DFT results

tetragonal calcium ruthenium nickel germanide (Ca2RuNiGe2) (P-4m2), neutral Ge antisite on the Ru site (GeRu), 24-atom cell / DFT-LDA / average DOS within approximately ±0.4 eV of the Fermi level 0.592 states/eV per atom
hexagonal calcium palladium copper phosphide (Ca2PdCuP2) (P-6m2), Pd-site Pt (PtPd), 1 in 4 / r2SCAN meta-GGA (remark: doubtful) / average DOS within approximately ±0.4 eV of the Fermi level 0.251 states/eV per atom
orthorhombic titanium iridium germanide (TiIrGe) (Pnma) / GGA-PBEsol / cell volume per atom 15.0 Å³/atom
tetragonal Rh-Co compound RhCo (I41/amd) / GGA-PBEsol / frequency of the lowest Γ-point optical mode (negative values denote imaginary frequencies) 173.9 cm-1